Computed values

Formula	Space group	System	Theory	Remark	Result
3C-carborundum	-	substitutional Mo on the Si site, 3C polytype, charge 0, spin 1, about Td symmetry, nucleus: Si with 4 C at 1.87 to 1.89 Å, 3.12 Å from the atom with the most spin, mean of 12 alike	HSE06 hybrid DFT	-	integrated spin magnetization in the atom's Voronoi volume 0.018 electrons; l = 0 projected spin population in the atom's PAW sphere 0.005 electrons; p-orbital spin population in the atom's PAW sphere 0.008 electrons; integrated d spin density inside the atomic PAW sphere 0.001 electrons
m-hafnium dioxide	-	interstitial N atom neighboring substitutional Ta on the Hf site, charge +1, spin 1/2, about C1 symmetry, nucleus: O with 1 Ta at 2.00 Å and 2 Hf at 2.09 to 2.14 Å, 2.93 Å from the atom with the most spin	r2SCAN on HSE06 geometries	this charge is never the stable one	integrated spin magnetization in the atom's Voronoi volume 0.017 electrons
diamond cubic elemental silicon	Fd-3m	interstitial Ni atom neighboring a substitutional S impurity, charge +1, spin 1/2, about C1 symmetry, nucleus: Si with 4 Si at 2.35 to 2.36 Å, 4.64 Å from the atom with the most spin	PBEsol on HSE06 geometries	-	integrated spin magnetization in the atom's Voronoi volume 0.019 electrons
alpha-quartz SiO2	P3221	N on O's site next to S on O's site, charge 0, spin 1/2, about C1 symmetry, nucleus: Si with 3 O at 1.60 to 1.61 Å and 1 S at 2.09 Å, 4.33 Å from the atom with the most spin	HSE06 hybrid DFT	-	integrated spin magnetization in the atom's Voronoi volume 0.012 electrons; l = 0 projected spin population in the atom's PAW sphere 0.001 electrons; p-orbital spin population in the atom's PAW sphere 0.002 electrons; integrated d spin density inside the atomic PAW sphere 0.002 electrons
monoclinic zirconium oxide	-	substitutional Nb on the Zr site neighboring substitutional N on the O site, charge -1, spin 1/2, on the O site with 4 Zr at a mean 2.21 Å, about C1 symmetry, nucleus: Nb with 6 O at 2.03 to 2.28 Å and 1 N at 2.04 Å, part of the defect and with the most spin	PBEsol on HSE06 geometries	-	integrated spin magnetization in the atom's Voronoi volume 0.632 electrons
wurtzite AlN	P63mc	Ti on Al's site next to Zr on Al's site, charge 0, spin 1, about Cs symmetry, nucleus: Ti with 4 N at 1.99 to 2.10 Å, part of the defect and with the most spin	HSE06 hybrid DFT	the ground state is unsure	integrated spin magnetization in the atom's Voronoi volume 1.097 electrons; l = 0 projected spin population in the atom's PAW sphere 0.009 electrons; p-orbital spin population in the atom's PAW sphere 0.029 electrons; integrated d spin density inside the atomic PAW sphere 0.935 electrons
A-type lanthanum(III) oxide	-	substitutional Zn on the La site, charge +2, spin 3/2, about C3v symmetry, nucleus: La with 7 O at 2.34 to 2.76 Å, 2.75 Å from the atom with the most spin, mean of 3 alike	PBEsol on HSE06 geometries	a lower, rearranged state exists; the ground state is unsure	integrated spin magnetization in the atom's Voronoi volume -0.010 electrons
HfZrO4	Pc	Mn on Hf's site, polar orthorhombic phase, Hf and Zr in alternate (001) planes, charge -1, spin 2, about C1 symmetry, nucleus: Mn with 6 O at 1.93 to 2.44 Å, part of the defect and with the most spin	PBEsol on HSE06 geometries	-	integrated spin magnetization in the atom's Voronoi volume 3.688 electrons